At the HSE06 level, Cd3 S1 Te3 Zn1 in Pmm2, no. 25 (uniaxial strain ∥ [001]: -2%) shows a volume of 30.8 Å³/atom.

According to PET-OMat-S (machine-learned potential), Cu1 Nb1 Ni2 in P4/mmm, no. 123 (remark: without LO-TO splitting) has a top optical phonon of 237 cm-1.

At the PBEsol level, ScTaO$_4$ (scandium tantalate) in Pnc2, no. 30 shows an energy of formation of -3.25 eV/atom.

At the WC level, La1 Os2 Si2 in I4/mmm, no. 139 shows a density of states within about 0.2 eV of the Fermi level of 0.502 states/eV per atom.

According to r2SCAN, Ge1 In1 La1 Si1 in P3m1, no. 156 has a density of states within about 0.4 eV of the Fermi level of 0.347 states/eV per atom, a highest zone-centre vibration of the computed cell of 292.5 cm⁻¹ and an energy of mixing from LaInSi2 and LaInGe2 in the P-3m1 structure of 6.329 meV/atom.

At the HSEsol level, VAu5 in P2/m (+1.5% biaxial strain in the (001) plane) shows a density of states within about 0.4 eV of the Fermi level of 0.275 states/eV per atom, a largest spin moment on one atom of 2.639 μB, an energy relative to the unstrained cell of 2.984 meV/atom and a mean in-plane stress, positive in tension of 1.928 GPa.

According to HISS, Hg1 Pb2 S4 Zn1 in P3m1, no. 156 (cell parameters taken from Cd$_2$HgZnS$_4$) has a calculated band gap of 1.18 eV.

According to PET-MAD-S 1.6 (machine-learned potential), N6 Nb1 Ta5 in Imm2, no. 44 has an energy of formation of -1.30 eV/atom.

At the MACE-MPA-0 (machine-learned potential) level, TaRhCoMn in I-4m2 shows an energy of formation of -0.26 eV/atom.

According to PET-OMAD-S (machine-learned potential), TaNbAg3 in Cmcm has an energy of formation of 0.22 eV/atom.

At the PBEsol level, Cu1 Fe2 Mn1 N1 in P4/mmm, no. 123 shows an elastic constant C13 of 151.4 GPa, an elastic constant C33 of 390.1 GPa, an elastic constant C44 of 78.32 GPa, a largest spin moment on one atom of 1.632 μB, a Poisson's ratio (Hill average) of 0.332 and a longitudinal speed of sound in a polycrystal of 6.460 km/s.

At the PBEsol level, Ca4S3Se in P4/mmm (at 1 GPa) shows a lowest optical phonon at the zone centre (negative if imaginary) of 73.29 cm⁻¹, a mean electronic relative permittivity of 5.415, a long-wavelength refractive index (mean over directions) of 2.327 and a birefringence (extraordinary less ordinary index) of -0.004.

According to rVV10, As1 Ca2 P1 S6 in R3, no. 146 has a lowest optical phonon at the zone centre (negative if imaginary) of 42.15 cm⁻¹.

According to MACE-MPA-0 (machine-learned potential), Co1 Mn2 Sn1 in F$\bar{4}$3m, no. 216 (uniaxial ε_[111] = +2.4%, ε$_⊥$ = 0) has an energy relative to the unstrained cell of 5.941 meV/atom and a uniaxial stress, positive in tension of 5.539 GPa.

According to BEEF-vdW, Br2 I1 Li1 in P6$_3$/mmc, no. 194 has an elastic constant C44 of -0.02 GPa.

At the r2SCAN level, Pt3AuZn4 in P4/mmm shows an energy of formation of -0.52 eV/atom.

At the LDA level, B6 Hf2 Ti1 in P6/mmm, no. 191 (remark: doubtful: it includes the strain energy of another functional's geometry) shows an energy of formation of -1.15 eV/atom.

According to r2SCAN, Cl6 Ir1 Li1 Rb2 in I4/m, no. 87 (remark: doubtful) has an elastic constant C13 of 21.21 GPa, an elastic constant C33 of 40.99 GPa, an elastic constant C44 of 17.11 GPa, a Poisson's ratio (Hill average) of 0.288, a longitudinal speed of sound in a polycrystal of 3.410 km/s and a transverse speed of sound in a polycrystal of 1.861 km/s.

According to PBEsol, C3 Ta2 Ti1 in P4/nmm, no. 129 has a volume of 10.6 Å³/atom.

At the r2SCAN level, Ga2 S1 Se1 Te2 Zn1 in P1, no. 1 (under biaxial strain of -3% in the (100) plane, other dimensions fixed) shows a mean distance to the nearest neighbour of 2.398 Å, a shortest distance from S to its first shell of neighbours of 2.284 Å and a longest distance from S to its first shell of neighbours of 2.336 Å.

At the EAM (force field) level, TiPdPtAu in I-4m2 shows an elastic constant C44 of 58.57 GPa, a Poisson's ratio (Hill average) of 0.409, a longitudinal speed of sound in a polycrystal of 3.930 km/s, a transverse speed of sound in a polycrystal of 1.544 km/s and an elastic Debye temperature of 206.1 K.

According to PET-OMAD-S (machine-learned potential), Mo2 Nb1 Ru1 in Imm2, no. 44 (remark: without LO-TO splitting) has a top optical phonon of 242 cm-1.

At the PET-MAD-S 1.6 (machine-learned potential) level, LiAlI$_4$ (lithium tetraiodoaluminate) in I$\bar{4}$, no. 82 (biaxially strained by -0.5% in the (100) plane) shows a lowest optical phonon at the zone centre (negative if imaginary) of 34.20 cm⁻¹.

According to PBEsol, MnHfBr6 in R-3 has a bulk modulus of 23 GPa.

According to PBEsol, H2 Hf2 Pt1 in I4/mmm, no. 139 has an elastic constant C33 of 240.6 GPa, an elastic constant C44 of 58.33 GPa, a Drude plasma energy (mean over directions) of 5.437 eV, a Drude plasma energy (in the basal plane) of 5.731 eV, a Drude plasma energy (along c) of 4.795 eV and a resistivity times mean free path, ρλ (mean over directions) of 8.120 10⁻¹⁶ Ω m².

According to r2SCAN, Hg1 Mg1 S2 in P3m1, no. 156 (remark: without LO-TO splitting) has a top optical phonon of 360 cm-1.

At the r2SCAN+D3(BJ)-ATM level, Mo1 Ta3 W4 in Cmmm, no. 65 shows a density of states within about 0.2 eV of the Fermi level of 0.493 states/eV per atom.

At the WC level, As1 Ba4 I1 Se2 in P2/m, no. 10 (remark: doubtful: it includes the strain energy of another functional's geometry) shows an energy of formation of -1.75 eV/atom.

According to PBEsol, As1 Ba4 Bi1 O8 in Cmmm, no. 65 (uniaxial strain ∥ [100]: -1.5%) has a calculated band gap of 1.55 eV.

According to PBEsol, O2 S3 Sb2 Sr2 in C2/m, no. 12 (under biaxial strain of +2.4% in the (001) plane, other dimensions fixed) has an energy relative to the unstrained cell of 9.241 meV/atom and a mean in-plane stress, positive in tension of 2.696 GPa.

According to PBEsol, Cu1 In1 Sn1 in R$\bar{3}$m, no. 166 has a volume of 21.0 Å³/atom.

At the r2SCAN level, Ag1 Al6 Cu1 Ta4 in C2/m, no. 12 shows a volume of 15.9 Å³/atom.